DFT results

| formula | case | method | remark | ionisation energy I from bulk E_v (mean of top and bottom faces) [eV] |
|---|---|---|---|---|
| unsupported (100) nanosheet comprising 6 cationic layers of orthorhombic Pbcn-Hf0.5Zr0.5O2 | indices based on a 4.9 × 5.7 × 5.2 Å unit cell, layered Hf/Zr ordering, 1 adsorbed HF per face, 30 Å² surface cell | HSE06 on r²SCAN+rVV10 geometries | this method missed its lab check; sensitive to the arrangement of H; the k-mesh can miss a band edge | 9.04 |